According to RPBE//PBE0-D3(BJ), the gas-phase reaction AlH(CH3)2 → AlH(CH2) + CH4 (remark: not checked against measurements) has a reaction enthalpy at 298 K of 232.4 kJ/mol.
According to r2SCAN-D4//ωB97X-D3(BJ), the insertion reaction SiCl(CH₃)₃ + SiCl₂ → CH₃SiCl(CH₃)SiCl₂CH₃ in the gas phase has a reaction enthalpy at 298 K of -159.5 kJ/mol.
According to r2SCAN-D4//ωB97X-D3(BJ), the gas-phase addition WO2Cl2 + H2 → WH(O)(OH)Cl2 (remark: not checked against measurements) has a reaction enthalpy at 298 K of 44.8 kJ/mol.
At the ωB97M-V//PBE0-D3(BJ) level, the gas-phase reaction ZnCl(StBu) → ZnCl(SH) + Me2C=CH2 (remark: not checked against measurements) shows a reaction enthalpy at 298 K of 67.8 kJ/mol, a Gibbs energy of reaction at 298 K and 1 bar of 15 kJ/mol, a Gibbs energy of reaction at 500 K and 1 bar of -22 kJ/mol and a Gibbs energy of reaction at 700 K and 1 bar of -59 kJ/mol.
At the PBE0-D3(BJ) level, the gas-phase reaction RhBr3 + SiH4 → RhHBr2 + SiH3Br (remark: not checked against measurements; a ground state's spin is unsure) shows a reaction enthalpy at 298 K of -53.9 kJ/mol and a reaction entropy at 298 K and 1 bar of 25 J/(mol K).
According to ωB97M-V//PBE0-D3(BJ), the gas-phase reaction GaMe2(nPr) → GaHMe2 + propene (remark: not checked against measurements) has a reaction enthalpy at 298 K of 101.5 kJ/mol, a Gibbs energy of reaction at 298 K and 1 bar of 55 kJ/mol, a Gibbs energy of reaction at 500 K and 1 bar of 22 kJ/mol and a Gibbs energy of reaction at 700 K and 1 bar of -11 kJ/mol.
At the CCSD(T)//PBE0-D3(BJ) level, the gas-phase reaction WF4 → WF3 + F shows a reaction enthalpy at 298 K of 524.1 kJ/mol.
At the PW6B95-D3(BJ)//ωB97X-D3(BJ) level, the gas-phase ligand exchange ZrCl4 + Zn(C2H5)2 → Zr(C2H5)Cl3 + Zn(C2H5)Cl (remark: not checked against measurements) shows a reaction enthalpy at 298 K of 17.0 kJ/mol.